Computed values

CaGe (space group Cmcm), axes c < a < b by PBEsol + Boltzmann transport with electron-phonon scattering (remark: the same calculation in r2SCAN missed its lab check) → electrical resistivity due to phonon scattering at 295 K, current along a 32.6 μΩ-cm, electron-phonon resistivity at 295 K along [010] 59.8 μΩ-cm, electron-phonon resistivity at 295 K along [001] 21.7 μΩ-cm, resistivity due to phonon scattering at T = 295 K (1/σ_avg, with σ averaged over directions) 32.1 μΩ-cm, electron mean free path λ at 295 K, from the ρλ product and the phonon-limited resistivity 7.47 nm
bare Ru(0001) versus 4H-SiC(0001), with one OH on each top Si atom, initial uptake of tricarbonyl(trimethylenemethane)ruthenium after the inhibitor (dimethylamino)trimethylsilane (100 Pa; a layer with a one-molecule gap in each cell wherever it stays), precursor at 10 Pa by transition-state theory on rev-vdW-DF2//r2SCAN+rVV10 (no better than guessing on published processes) (remark: this method missed its lab check on sticking probabilities; first steps on ideal surfaces, not a film's selectivity; this approach missed its lab check on selectivity; uptake on Ru(0001) may be too high; uptake on hydroxylated SiC may be too high) → log₁₀ of the uptake-rate ratio of Ru(0001) to hydroxylated SiC at 150 °C 22.6, log₁₀ of the uptake-rate ratio of Ru(0001) to hydroxylated SiC at 250 °C 19.0, log₁₀ of the uptake-rate ratio of Ru(0001) to hydroxylated SiC at 350 °C 16.5
a-Al2O3 on a-InGaZnO4, In atom (bonded to 4 O at 2.08 to 2.29 Å and 1 In at 3.00 Å; 2.0 Å from the defect's centre; 6.0 Å into the amorphous InGaZnO4 from the interface) at an O vacancy (charge 0; 6.4 Å into the amorphous InGaZnO4 from the interface) in a stack by PBEsol ΔSCF on HSE06 geometries (remark: atoms' shifts narrowly missed their lab check; one small model of the interface) → In 3d core-level shift (CLS) referenced to the same atom in the defect-free cell -0.24 eV, ΔEB^initial(In 3d) vs. the same atom without the defect 0.33 eV, final-state contribution to the In 3d core-level shift relative to the same atom without the defect -0.57 eV
a free-standing (001) film of 6 cation layers cut from tetragonal (P42/nmc) Hf0.5Zr0.5O2, indexed on a 3.6 × 3.6 × 5.2 Å cell, Hf and Zr in alternate planes, with 2 NH3 taken up on each face per 26 Å² cell by HSE06 on r2SCAN+rVV10 geometries (remark: not checked against measurements; it may have no barrier to the lower form; sensitive to the arrangement of H; only metastable; the k-mesh can miss a band edge) → χ (bulk CBM, two-surface average) -0.61 eV
clean TiN(100), ordered monolayer of the thiol C12H10S (R-SH → RS* + ½ H2, R = biphenyl-4-yl) by r2SCAN+rVV10 on rev-vdW-DF2 geometries (remark: not checked against measurements; a small difference, which magnifies errors) → reaction energy per additional molecule as coverage goes from 3.20 to 3.74 nm⁻² (negative if favourable) -1.0 eV, reaction energy per additional molecule as coverage goes from 3.74 to 4.48 nm⁻² (negative if favourable) -0.9 eV
hydroxylated α-cristobalite SiO2(101) with 4.9 single silanols per nm², reaction O-AlMe2* + H → O-AlMe* + CH4 (ligand's removal by a hydrogen atom; following O-H* + AlMe3 → O-AlMe2* + CH4; the grafted Al is bonded to one O and one OH of the surface), 1.63 nm² supercell by r2SCAN+rVV10 → d(H–C) at the TS (bond formed) 1.46 Å, transition-state interatomic distance of the Al–C bond broken in the reaction 2.22 Å, lower bound on the TS imaginary frequency 970 cm^-1
Ta2O5 (amorphous), one H2O molecule, energetically preferred site in one glass model, centered 2.19 Å from the nearest atom of the unperturbed network, closest approach H–O at 2.04 Å by r2SCAN+rVV10 (remark: not checked against measurements; a learned potential made the glass; for the intact gas, which may also react with the glass) → E(host + dissolved gas) − E(host) − E(free gas) -0.84 eV, zero-point vibrational energy (ZPVE) correction to the solution energy 0.13 eV
gas-phase reaction Al(CH2CHCH2)(C2H5)2 → Al(C2H5)2 + CH2CHCH2 by a collision-limit estimate on r2SCAN-D4//PBE0-D3(BJ) with Lindemann falloff (remark: not checked against measurements) → log10 of the upper-bound rate coefficient in s⁻¹ (300 °C, 100 Pa N2 buffer gas) -5.1
aqueous half-reaction [Cu(C2H2O2S)(H2O)3] + e⁻ ⇌ [Cu(C2H2O2S)(H2O)2]⁻ + H2O, ligand, in any protonation state: thioglycolate by ωB97M-V/SMD//B3LYP-D4 with no outer waters and a literature proton hydration energy (remark: this method missed its lab check; the method's mean absolute error on like measurements is 0.49 V) → standard reduction potential E° versus the standard hydrogen electrode 0.10 V
TS3 (aqueous Si–O cleavage by HF2⁻, SiF3-OSi(OH)3 cluster model of SiO2), 3 further explicit waters, etchant at 1 mol/L, associative path; at this point: H transfer by B3LYP-D4/C-PCM → interatomic distance r(Si-O) for the bond to the departing group 1.859 Å, imaginary frequency magnitude 554 cm^-1
gas-phase reaction of Pt(CH3)2(CO)2 with SiH4 giving the oxidative-addition product PtH(SiH3)(CH3)2(CO)2 by ωB97X-D3(BJ) → entropy of reaction at 298 K and 1 bar -145.1 J/(mol K), ZPE contribution to the enthalpy of reaction 9.2 kJ mol⁻¹
tetragonal TiAl (space group P4/mmm), randomly distributed Ti vacancies, concentration 24% on the titanium sublattice, 11.8 per 100 sites overall by DFT-PBEsol (remark: the lattice partly rebuilt itself on relaxing; a cell changed shape, which a film might not allow; not fully relaxed) → atomic RMSD from ideal lattice sites 0.40 Å, largest principal strain against the perfect crystal at equal volume (in any cell, uncertain by up to 2 points) 23.9 %